DFT results

Q: What does r2SCAN+rVV10 give for the (100) surface plane of Ba6TeSe2S3 (C2/m) (terminated by BaSeS over Ba, from the bulk band edges)?
A: The conduction band minimum below the vacuum level is 2.26 eV.

Q: What does HSE06 hybrid DFT give for the (100) surface of Tl2Cu2Hf3Se8 (C2/m) (ending in Se over Tl, from the bulk band edges)?
A: The conduction band minimum below the vacuum level is 4.45 eV.

Q: What does r2SCAN meta-GGA give for the (111) surface of Ti6Ga2O (Fm-3m) (ending in O over Ti3Ga, from the bulk band edges)?
A: The conduction band minimum below the vacuum level is 4.47 eV.

Q: What does r2SCAN+rVV10 give for the (201) surface plane of stibnite Sb2S3 (Pnma) (terminated by half a layer of S over S (out of SbS), Sb (out of SbS), Sb and S, from the bulk band edges)?
A: The conduction band minimum below the vacuum level is 4.43 eV.

Task: estimate the HSE06 hybrid DFT result for the (110) surface plane of BaAl4O7 (C2/c) (terminated by AlO over O, from the bulk band edges).
Answer: conduction band minimum below the vacuum level 0.94 eV

Task: estimate the r2SCAN+U result for the (010) surface plane of K2Fe(SO4)2·6H2O Tutton salt (terminated by O over H, from the bulk band edges).
Answer: conduction band minimum below the vacuum level 1.24 eV

Task: estimate the HSE06 hybrid DFT result for the (01-15) surface plane of SrB2S4 (R-3) (terminated by half a layer of S over 2 S and B, from the bulk band edges).
Answer: conduction band minimum below the vacuum level 3.20 eV

Q: What does r2SCAN meta-GGA give for the (0001) surface of TlBe2(BO3)F2 (R32) (ending in half a plane of Tl over F, from the bulk band edges)?
A: The conduction band minimum below the vacuum level is 1.39 eV.

Task: estimate the r2SCAN meta-GGA result for the (100) surface of BaSi2O5 (Pnma) (ending in Ba over 2 O, from the bulk band edges).
Answer: conduction band minimum below the vacuum level -0.28 eV

Task: estimate the r2SCAN+rVV10 result for the (11-1) surface plane of VPS4 (C2/m) (terminated by S over S, P and V, from the bulk band edges).
Answer: conduction band minimum below the vacuum level 5.41 eV

Q: What does HSE06 hybrid DFT give for the (110) surface plane of Cd2ZnTe2Se (Cmc2_1) (terminated by ZnSe over CdTe, from the bulk band edges)?
A: The conduction band minimum below the vacuum level is 4.05 eV.

Task: estimate the HSE06 hybrid DFT result for the (110) surface plane of Cd3BeSe4 (P-43m) (terminated by Se over 2 Cd, from the bulk band edges).
Answer: conduction band minimum below the vacuum level 4.14 eV